{"compound": "tetragonal ScTe4", "space_group": "P4/mcc, No. 124", "method": "r2SCAN+rVV10", "formation energy per atom [eV/atom]": -0.7}
{"compound": "rhombohedral YGaPo2", "space_group": "R-3m, No. 166", "method": "r2SCAN+rVV10", "formation energy per atom [eV/atom]": -0.8}